| crystal | system | functional | remark | result |
|---|---|---|---|---|
| aqueous cleavage of the Si-Si bond of Si(BH3⁻)(SiH3)(OH)-SiH3 (a cluster model of silicon with boron) by OH⁻ | associative pathway, 3 additional explicit waters, etchant concentration 1 mol/L | ωB97M-V/C-PCM//B3LYP-D4 | this method missed its lab check; the change with temperature is unreliable; continuum solvation is poor at so high a charge | base-10 logarithm of the per-bond Eyring rate in s⁻¹ at 80 °C and an etchant concentration of 1 mol L⁻¹ 0.8 |
| aqueous cleavage of the Sn-O bond of Sn(OH)3-OGa(OH)2(H2O) (a cluster model of an oxide of In, Ga, Zn or Sn, such as IGZO or ITO) by HF with H3O⁺ | reactants plus 3 explicit H2O, preformed etchant complex conc. 1 M, incoming group attaches to the metal first | PBE0-D3(BJ)/SMD//B3LYP-D4 | this method missed its lab check; the change with temperature is unreliable; the metal has fewer neighbors than in many solids, so may react far more easily than its film; the metal may hold too few waters; ωB97M-V's barriers on metals are below measured ones; forms with a further bridge, which can be much lower, were left out | log₁₀(k_TST/s⁻¹) per bond (80 °C, [preassociated etchant] = 1 M) 5.6 |
| cleavage of the Si–Ge bond by aqueous F⁻ in the SiH(SiH3)2-GeH3 cluster model of SiGe | associative pathway, 3 additional explicit waters, etchant concentration 1 mol/L | r²SCAN-D4/SMD//B3LYP-D4 | this method missed its lab check; the change with temperature is unreliable; ωB97M-V's barriers for Ge and SiGe are far above those from measured etch rates | base-10 logarithm of the per-bond Eyring rate in s⁻¹ at 80 °C and an etchant concentration of 1 mol L⁻¹ -3.3 |
| oxidation of the Si–Si bond in the silicon cluster model Si(OH)2F-SiH3 by HO2⁻ in aqueous solution | 3 extra explicit H2O, [etchant] = 1 M, multistep oxidation pathway | ωB97M-V/C-PCM//B3LYP-D4 | this method missed its lab check; the change with temperature is unreliable | base-10 logarithm of the per-bond Eyring rate in s⁻¹ at 80 °C and an etchant concentration of 1 mol L⁻¹ 6.9 |